Crystal  Symmetry  Case  Method  Modulus of rigidity (G) [GPa]  Elastic modulus (E) [GPa]
BiInO3  R-3  -  r2SCAN+rVV10  34  85
CsGa27Ge25Te26  P1  spin polarization neglected  r2SCAN+rVV10  11.9  28.2
Gd2ScH3S3  P-62m  -  r²SCAN  74  177
ErMg3  Fm-3m  -  GGA-PBE  24  60
Pd2Si  P-62m  -  r²SCAN  53  145
WOs4  P21/m  -  r²SCAN  235  591
La2CuBr  R-3m  no spin  r²SCAN  16  42
AgInTe2  Pna21  -  r2SCAN+rVV10  13  36
Zr2MnIrSi2  Pmc21  -  r²SCAN  101.4  253
Ni2ZnB  Amm2  -  r²SCAN  69  185
TbPtAs  P63mc  -  r²SCAN  46  123
Gd2NiCu  Amm2  -  r²SCAN  20  55
TaMnSi  P-62m  -  GGA-PBE  114  287
Tl2AgGaF6  Fm-3m  -  r2SCAN+rVV10  9.4  26.8
Pt2HfGa  P63/mmc  -  r²SCAN  74.1  198
FeB-type YNi  -  -  GGA-PBE  22  61
Sc3Pd3BeSi2  P-62m  -  r²SCAN  65  168
LiSrBi  Pnma  -  r2SCAN+rVV10  27  63
TiVNiAl7  I4/mmm  -  r²SCAN  93  224
Ru2BP  Pmn21  -  r²SCAN  114  300
FeRu3Ir4  Cmmm  -  GGA-PBE  195  481
Hg2O  P-1  -  r2SCAN+rVV10  10  27
CaNi2Si2  I4/mmm  -  r²SCAN  63  159
ScAuBe  P63/mmc  spin polarization neglected  r²SCAN  49  128